Calculated properties

* Ba2BiNbO6 (I4/m), neutral niobium vacancy, 40-atom cell, from the pure elements: r2SCAN+D3(BJ) defect formation energy 11.0 eV
* (010)-oriented wolframite-type gallium tantalate surface, 11.2 Å film: HISS+SOC computed lowest direct bandgap 5.740 eV